Task: estimate the PET-OMat-S (machine-learned potential) result for the (100) surface of Rb2HgGeSe4 (I-4) (15.5 Å film).
Answer: surface energy 0.11 J/m2

Q: What does r²SCAN give for a neutral Br interstitial in Li5NBr2 (Immm) (40-atom cell)?
A: The maximum host-atom displacement Δr_max is 1.418 angstrom.

Task: estimate the r²SCAN result for GeTiO4 (Pmmm).
Answer: cell volume per atom 9.9 Å^3/atom

Task: estimate the DD-PBE0 result for K2PdF4 (P4/mmm) (remark: doubtful).
Answer: calculated largest energy gap near the Fermi level 6.893 eV

Q: What does PBEsol give for FrNa2LiCu2P2 (C2/m) (remark: doubtful: the cell and its end members may not have kept one structure)?
A: The enthalpy of mixing ΔH_mix from the R-3m end members FrNa2Cu3P2 and FrNa2Li3P2 is -16.18 meV/atom.

Q: What does r²SCAN give for AuCu2Ag4In2 (Cm)?
A: The formation enthalpy is -0.01 eV atom⁻¹.

Q: What does HSE06 give for a Zn-on-Cd substitution in Cd2MnSbO6 (C2/m) (1 in 8) (remark: not the ground state)?
A: The energy of substitution is -0.38 eV.

Task: estimate the PBEsol result for As substituting for Cu (site 2 of 2) in BaCu3O4 (Cmmm) (1 in 12) (remark: doubtful).
Answer: energy of substitution -1.03 eV

Task: estimate the PBEsol result for a La-on-Sr substitution (9-fold site) in Sr5MgZn2 (Fmmm) (1 in 20).
Answer: unit-cell edge length a 12.13 angstrom, unit-cell parameter b 12.27 angstrom, c-axis lattice parameter 15.55 angstrom, ⟨dNN⟩ (dopant site, 9-fold coordination) 3.585 angstrom and ΔV/V (per-atom volumes) -1.185 %

Q: What does DD-PBE0 give for MgGa2SnN4 (I-42m)?
A: The calculated largest energy gap near the Fermi level is 2.383 eV and the calculated HOMO-LUMO gap is 2.383 eV.

Task: estimate the HSE06 result for a S-on-Cl substitution in a sheet of CoO8Cl2 (1 in 6).
Answer: calculated largest energy gap near the Fermi level 3.208 eV, calculated HOMO-LUMO gap 0.564 eV, net spin magnetic moment per cell 10 μB and maximum spin magnetic moment on a single atom 2.809 μB

Q: What does r²SCAN give for NaHf2ZrO6 (Cm)?
A: The formation enthalpy is -3.37 eV atom⁻¹.